Simulation summary

MoHF4/Mo(110) adsorption system by rev-vdW-DF2 (remark: some starts fell apart, so it may be short-lived) => minimum Mo-Mo bond length between adsorbate and surface 2.49 angstrom, closest F(ads)–Mo(surf) contact 2.11 angstrom, closest H(ads)–Mo(surf) contact 1.84 angstrom, length of the longest Mo-F bond within the adsorbed species 2.09 angstrom, Mo–H bond length in the adsorbate 1.88 angstrom
iridium monoboride (IrB) [Cmcm] by optB88-vdW//rev-vdW-DF2 (remark: not checked against measurements) => formation free energy at 200 °C including harmonic vibrational contributions -0.219 eV per atom, formation free energy at 300 °C including harmonic vibrational contributions -0.222 eV per atom, formation free energy at 400 °C including harmonic vibrational contributions -0.224 eV per atom
ligand redistribution AlH(CH3)2(g) + BCl3(g) → AlH(CH3)Cl(g) + BCl2CH3(g) by ωB97M-V//ωB97X-D3(BJ) (remark: not checked against measurements) => enthalpy of activation at 298 K (singlet pathway, from separated reactants) 2.1 kJ mol⁻¹
CF4 on CH3-passivated amorphous SiO2 with 4.1 Si-bound CH3 groups per square nanometre, molecular adsorption, coverage 0.69 nm⁻² by r2SCAN+rVV10 (remark: one small patch, and a learned potential made the glass) => adsorbate net charge from Bader analysis -0.02 e, VL shift upon adsorption 0.02 eV
the gas-phase ion-pair formation e⁻ + CHFI → CHI⁺ + F⁻ + e⁻ by PBE0-D3(BJ)//ωB97X-D3(BJ) (remark: not checked against measurements) => thermochemical threshold E_th(0 K) 10.28 eV
reaction Ru(chd)(CO)3* → Ru(chd)(CO)2* + CO* on Ru(0001) precovered with 7.5 H per nm², 1.59 nm² cell, chd: 1,3-cyclohexadiene by harmonic transition-state theory on optB88-vdW//rev-vdW-DF2 (remark: the same calculation in rev-vdW-DF2 missed its lab check on clean surfaces' barriers; may be too fast, as any rise to the separated fragments isn't counted) => log10 of the rate constant of the forward reaction in s⁻¹ at 200 °C 12.6, log10 of the rate constant of the forward reaction in s⁻¹ at 300 °C 12.7, log10 of the rate constant of the forward reaction in s⁻¹ at 400 °C 12.8, log10 of the reactive uptake coefficient at 300 °C, excluding site blocking by the layer 0.0
the gas-phase ligand exchange Ir(acac)(cod) + Si2H6 → IrH(cod) + CH3C(O)CHC(CH3)OSiH2SiH3, acac: acetylacetonate, cod: 1,5-cyclooctadiene by ωB97X-D3(BJ) => relative entropy ΔS of the singlet TS in step 1 of 2 at 298 K and 1 bar (separated reactants as zero) -176.9 J/(mol K), zero-point correction to the barrier measured from the separated reactants for step 1 of 2 on the singlet pathway 6.0 kJ mol⁻¹
gas-phase ion-pair formation e⁻ + Al(tBu)Cl2 → AlCl2⁻ + tBu⁺ + e⁻ by ωB97M-V//ωB97X-D3(BJ) (remark: not checked against measurements) => thermochemical threshold E_th(0 K) 7.27 eV
InGaZnO4 quenched into the amorphous state at 3 K ps⁻¹, O vacancy (charge +1; the missing O was bonded to 2 Ga and 1 Zn; nearest metals Ga at 1.8 Å, Zn at 2.0 Å, Ga at 2.6 Å, Ga at 3.0 Å and Zn at 3.5 Å) by LAK on r2SCAN geometries (remark: not checked against measurements; a learned potential made the glass; this form is never the stable one in HSE06) => root-mean-square width of the entire electron spin resonance spectrum arising from indium, gallium and hydrogen hyperfine interactions 111.0 mT, overall ESR hyperfine broadening from In, Ga and H nuclei (standard deviation σ, single dominant nucleus excluded) 5.0 mT, spin-density participation ratio normalised to a cell of about 170 atoms 0.031
the reaction HCl* → Cl* + H* on Rh(111) precovered with 4.0 Cl per nm², 1.01 nm² cell by harmonic transition-state theory on optB88-vdW//rev-vdW-DF2 (remark: the same calculation in rev-vdW-DF2 missed its lab check on clean surfaces' barriers; the saddle is mainly another motion than the bond's breaking) => base-10 logarithm of the per-site reverse rate constant in s⁻¹ at 300 °C and unit coverages 5.8
β-Si3N4 [P63/m], Mg on Si's site next to interstitial H, charge -1, C1 symmetry, local vibrational mode: the highest of 3 found about its light atoms, mainly a stretch of N-H by HSE06 at r2SCAN's lattice (remark: further local modes may be missing; rough, as the stretch pulls hard on its neighbours) => mode frequency (harmonic) 3011 1/cm
(2,4-dimethylpentadienyl)(ethylcyclopentadienyl)ruthenium adsorbed on TiN(111), with a full layer of NH in the places of the next N, molecular adsorption, coverage 1.08 nm⁻² by r2SCAN+rVV10 (remark: an idealized termination) => adsorbate net charge from Bader analysis -0.01 e, Δφ upon adsorption -0.34 eV
oxygen at the Σ3 (112)[1-10] symmetric tilt grain boundary in fcc aluminum, most stable interstitial site, solute coverage of 1 atom per 0.78 nm² by DFT (r2SCAN) (remark: this method missed its lab check) => ΔE_seg from a bulk Al interstitial site (negative = attractive) -0.24 eV
gas-phase ion-pair formation e⁻ + PMe3 → PMe2⁺ + CH3⁻ + e⁻ by r2SCAN-D4//ωB97X-D3(BJ) (remark: not checked against measurements) => thermochemical threshold E_th(0 K) 10.99 eV
sulfur at the Σ3 (111)[1-10] symmetric tilt grain boundary in fcc iridium, one solute per 0.77 nm² of boundary area by DFT (r2SCAN) (remark: only its sign was checked against measurements) => Rice-Wang change in cleavage work per impurity atom (negative when embrittling), impurity left in place on cleavage -3.05 eV, ΔW_sep (solute at its as-cleaved surface site) -0.64 J/m²
B33 ZrPd, DFT-r2SCAN optimised structure, a_0 < c_0 < b_0 by LAK + Boltzmann transport with a constant mean free path (remark: the same calculation in r2SCAN missed its lab check; the lattice has imaginary phonons at 295 K in one or more functionals) => 295 K Hall concentration (unsigned, from the mean Hall coefficient) 2.71 ×10²² cm⁻³, 295 K Hall mobility per nm of MFP 1.29 cm²/(V s)
a-Al2O3-coated a-In3GaZn2O8, Ga atom (bonded to 3 O at 1.83 to 1.86 Å and 1 In at 2.71 Å; 1.8 Å from the defect's centre; 1.1 Å into the amorphous In3GaZn2O8 from the interface) at an O vacancy (charge 0; 0.1 Å into the amorphous In3GaZn2O8 from the interface) in a stack by r2SCAN ΔSCF on HSE06 geometries (remark: atoms' shifts narrowly missed their lab check; one small model of the interface; not converged with the cell's size) => ΔE_B(Ga 2p) referenced to the average line position inside the a-In3GaZn2O8 layer without the defect -0.64 eV
titanium disilicide (TiSi2) [Fddd], vanadium incorporated on the silicon sublattice, a < b < c by DFT (r2SCAN) (remark: not checked against measurements) => relative formation energy of V (most stable site = 0) under extreme Ti-rich conditions, at which a native defect forms at no energy cost 0.07 eV, relative formation energy of V (most stable site = 0) under extreme Si-rich conditions, at which a native defect forms at no energy cost 5.56 eV, relative formation energy of V (most stable site = 0) at chemical potentials midway between the two limits 2.82 eV
diamond cubic silicon [Fd-3m], substitutional selenium (Se_{Si}), charge +1, spin 1/2, about Td symmetry, nucleus: Se with 4 Si at 2.51 to 2.54 Å, part of the defect, 2.51 Å from the atom with the most spin by DD-PBE0 on HSE06 geometries => Voronoi spin population of the atom 0.033 electrons
Ge [Fd-3m], ordered alloy with Si on 1 of 8 Ge sites, neutral Ge7Si cell of symmetry P-43m, in tension along [111], other stresses relaxed by RPBE (remark: not checked against measurements; earlier instabilities weren't tested) => ideal strength in tension (first peak of the true stress vs. strain curve) 11.7 GPa, critical engineering strain ε_c at peak tensile stress 17.5 %, relative change in ideal tensile strength (ITS) compared with the undoped material 7.8 %
gaseous C2F3Cl, name: chlorotrifluoroethylene by binary-encounter-Bethe (BEB) theory on Hartree-Fock orbitals with an ωB97M-V threshold (remark: not checked against measurements) => total electron ionization cross section at 10 eV 0.00411 Å², total electron ionization cross section at 12 eV 0.219 Å², total electron ionization cross section at 15 eV 0.628 Å², total electron ionization cross section at 20 eV 1.72 Å², total electron ionization cross section at 30 eV 4.23 Å², total electron ionization cross section at 50 eV 7.03 Å²
magnesium- and titanium-codoped wurtzite AlN, with 16.7% and 16.7% of cation sites occupied, respectively, (0001) film, -1% epitaxial strain, one Al32Mg8Ti8N48 SQS supercell by r2SCAN+rVV10 => V per cation 21.75 Å3, axial ratio c/a 1.601, ⟨u⟩ 0.3827, mean in-plane stress (tensile positive) -3.8 GPa
antiparallel bilayer of GaSe-type AlTe on InSe in AbbA BaaB stacking, site letters run upward, cations lowercase and anions uppercase, layers constrained to equal in-plane lattice constants by HSE06 on r2SCAN+rVV10 geometries (remark: not checked against measurements) => energy of the top of the valence band measured from the vacuum level on the upper side, at 0.19 of the distance from Γ to K -5.693 eV, wavefunction weight on layer 1 from the bottom at the valence band edge E_v 22 %, wavefunction weight on layer 2 from the bottom at the valence band edge E_v 78 %, conduction band minimum at Γ relative to the top vacuum level -4.023 eV, proportion of the conduction-band-edge state localised in layer 1 from the bottom 93 %, proportion of the conduction-band-edge state localised in layer 2 from the bottom 7 %
AlCl3 adsorbed on fluorinated monoclinic HfO2(001), with 7.6 bridging F per nm², coverage 0.95 per nm², intact by rev-vdW-DF2//r2SCAN+rVV10 (remark: not checked against measurements; one of several forms of this termination; counts from the monomer, though the vapour can be largely dimers; the surface is metastable, as it has a lower form) => adsorption energy (negative if bound) -2.02 eV